Computed values

wolframite-type GaTaO4 [P2/c]; MACE-MPA-0+D3(BJ) (machine-learned potential); formation energy from the elements: -2.6 eV per atom
cubic intermetallic TiNbZn$_{4}$ [F-43m]; OFR2 (remark: doubtful: it includes the strain energy of another functional's geometry); formation energy from the elements: -0.2 eV per atom
orthorhombic vanadium carbide (VC) [Cmcm]; r2SCAN (remark: doubtful: it includes the strain energy of another functional's geometry); formation energy from the elements: 0.0 eV per atom [experiment: VC (NaCl-type, Fm-3m): formation enthalpy -100 kJ/mol]
TaRh [P4/mmm]; BEEF-vdW; formation energy from the elements: -0.5 eV per atom
trigonal Zn$_{2}$Al$_{2}$S$_{2}$Se$_{3}$ [P-3m1]; LDA; formation energy from the elements: -0.8 eV per atom
orthorhombic Mg$_{2}$PdO$_{4}$ (magnesium palladium oxide) [Cmmm]; PBEsol; formation energy from the elements: -1.9 eV per atom
rhombohedral Ba$_{2}$BiBr (barium bismuth bromide) [R-3m]; SevenNet-l3i5 (machine-learned potential); formation energy from the elements: -1.5 eV per atom
tetragonal NaMg$_{2}$AlSe$_{4}$ (sodium magnesium aluminum selenide) [I-42m]; vdW-DF; formation energy from the elements: -1.3 eV per atom